First-principles data

We ran r2SCAN on W3P in I-42m and found that its unscreened free-carrier plasma energy ħω_p is 2.84 eV, its lowest principal unscreened plasma frequency is 2.62 eV, its negative of the ratio of the real to the imaginary part of the permittivity at 633 nm is 0.09, its solar-weighted absorptance of an optically thick sample is 37 %, its visible light transmission (VLT) through a 10 nm film is 16 % and its hyperbolic bandwidth is 0.00 eV.

We ran r2SCAN on Mg3BiN in C2/m and found that its dNN(Mg–N) is 2.09 Å and its dNN(Mg–Bi) is 2.97 Å.

When Ti8PdAg3 in P4/mmm is calculated with r2SCAN, the interband contribution to ε2 at 0.5 eV is 44, the interband contribution to ε2 at 0.75 eV is 33, the interband contribution to ε2 at 1 eV is 32, the interband contribution to ε2 at 1.25 eV is 29, the interband contribution to ε2 at 1.5 eV is 35 and the interband contribution to ε2 at 2 eV is 29.

We ran r2SCAN on BaNiZn11 in C2/m and found that its formation energy per atom is -0.12 eV/atom.

We ran r2SCAN on La2IrGa in P21/m and found that its formation energy per atom is -0.74 eV/atom.

We ran r2SCAN+rVV10 shifted to the HSE06 gap on K2SmTmTe4 in P2/m and found that its n(589 nm, E ⊥ ab) is 2.59, its refractive index at 589 nm for light polarized along a is 2.93 and its refractive index at 589 nm for light polarized along b is 2.93.

We ran r2SCAN on ScFe2Al10 in Cmcm and found that its absorption cross section per unit volume of a small sphere in water from 400 to 700 nm is 9.2 μm²/μm³ and its absorption cross section per unit volume of a small sphere in water from 700 to 1350 nm is 2.7 μm²/μm³.

We ran r2SCAN+U on GdMnSbO6 in P312 and found that its abs(m_spin) on Gd (SOC) is 6.85 μ_B and its abs(m_spin) on Mn (SOC) is 2.62 μ_B.

We ran HSE06 on Bi3NF6 in Pbcm and found that its calculated band gap is 3.97 eV.

When PtV4S8 in P6_3/mmc is calculated with r2SCAN, the dNN(V–S) is 2.31 Å and the dNN(Pt–S) is 2.44 Å.

When Ba6Sb3O in Cmc21 is calculated with r2SCAN+rVV10 (remark: metallic, and in good metals electrons carry most of the heat), the Pugh ratio (K/G) is 3.21, the vl is 2.77 km/s, the transverse elastic wave velocity vt is 1.30 km/s, the mean sound speed is 1.46 km/s, the Debye temp. is 123 K and the κL,min is 0.24 W/(m K).

We ran r2SCAN+rVV10 on TlCe2Se6 in Immm and found that its magnetic moment at the Ce site is 0.57 μ_B.

When Zr5SiSb2 in I4/mcm is calculated with r2SCAN, the L* (CIELAB colour) is 73, the a* is 4, the b* coordinate in CIELAB colour space is 2 and the CIE 1976 a,b chroma is 5.

We ran HSE06 on TlAgTe3 in C2/c and found that its calculated band gap is 0.96 eV.

We ran r2SCAN on FeIrPd in P4/nmm and found that its average Bader charge of Fe is 0.74 e, its average Bader charge of Ir is -0.41 e and its average Bader charge of Pd is -0.33 e.

We ran r2SCAN on CaIr2As2 in P3_221 and found that its formation energy per atom is -0.67 eV/atom.